Simulation summary

formula; case; method; remark; result
amorphous 4:1:1 indium-gallium-zinc oxide; "In atom (bonded to 6 O; 3.75 Å from the defect) at an O vacancy (charge +2; the missing O was bonded to 4 In; nearest metals In at 2.2 Å, In at 2.2 Å, In at 2.7 Å, In at 3.4 Å and In at 3.7 Å)"; HSE06 on r2SCAN geometries; "such values missed their lab check, which had only other elements; a learned potential made the glass; includes a lasting rearrangement of the glass; the sign means little, as η is near 1"; C_Q(¹¹⁵In) 219 MHz
a-InGaZnO4 model prepared by cooling at 3 K/ps; Zn atom (bonded to 4 O at 1.90 to 2.10 Å), defect-free, quenched sample 3; r²SCAN; "such values missed their lab check; a learned potential made the glass"; "⁶⁷Zn quadrupolar coupling constant C_Q 25.1 MHz; EFG asymmetry parameter η 0.61"